First-principles data

Pt2Co2SiTi3 (space group Pm) by DFT (PBEsol) -> mean distance from the Ti site to its first shell of neighbours 2.599 Å